First-principles data

Ti$_{2}$NbAl$_{2}$ (Amm2, No. 38), in the Ti$_{2}$VAl$_{2}$ lattice by HSE06 → density of electronic states g(E) within roughly 0.2 eV on either side of the Fermi level 0.596 states/eV per atom
Zr$_{2}$CuH$_{2}$ (I4/mmm, No. 139) by vdW-DF2 → density of electronic states g(E) within roughly 0.2 eV on either side of the Fermi level 0.759 states/eV per atom